{"formula": "kukharenkoite-(Ce) (Ba2Ce(CO3)3F)", "xc": "HSE", "optical permittivity ε_opt": 2.86, "n": 1.69, "double refraction": 0.146, "below-bandgap Fresnel reflectance": 0.066, "electronic polarizability αe [Å³ per formula unit]": 19.7, "expt.": "Ba2Ce(CO3)3F (zhonghuacerite): refractive index 1.565 (at 589 nm, along c)"}
{"formula": "Rb2SiS3", "sg": "C2/m, #12", "case": "electron transport", "xc": "HSE06 + spin-orbit coupling", "Seebeck coefficient α for a doping density of 1e+18/cm³ at 900 K [μV K⁻¹]": -645, "Seebeck coefficient α for a doping density of 1e+19/cm³ at 900 K [μV K⁻¹]": -447, "Seebeck coefficient α for a doping density of 1e+20/cm³ at 900 K [μV K⁻¹]": -252, "Seebeck coefficient α for a doping density of 1e+21/cm³ at 900 K [μV K⁻¹]": -81}